Within DFT (r2SCAN), S_C at the C core of the 30° Shockley partial dislocation in silicon carbide (SiC) (space group F-43m) (Burgers vector 1/6⟨112⟩, line along ⟨110⟩, glide plane (111), core structure: glide set, with its core atoms paired along the line, one defect per 12.3 Å of line) (remark: this method missed its lab check in Si) is found to have an Eb to the dislocation (Eb > 0 attractive), EF at midgap, q_core = +1, q_bulk = +2 of 1.37 eV and a dislocation binding energy of the defect with charge +2, positive if attractive of 0.79 eV.